Simulation summary

- KRb3Pd2O4 in Cm: DFT (r2SCAN) mean separation ⟨d⟩ between rubidium and its 17 closest neighbors 3.270 Å, mean separation ⟨d⟩ between potassium and its 17 closest neighbors 3.269 Å